Formula	Symmetry	Functional	Average volume per atom [Å³/atom]
KTa2RuTe3	Pm	vdW-DF3-opt2	26.6
Li2RhH3	Cmmm	r²SCAN	7.3
Ba2HfTiO6	P4/mmm	r²SCAN	13.7
Pr2Zn4AsSe3S2	R3m	PBEsol	23.1
MoTc4Si3	I4/mcm	r²SCAN	13.4
Li2Cu5S5	C2	r²SCAN	15.7
SrBi4Si3O13	P63	r²SCAN	13.9
Fe2TaGa	Fm-3m	r²SCAN	13.3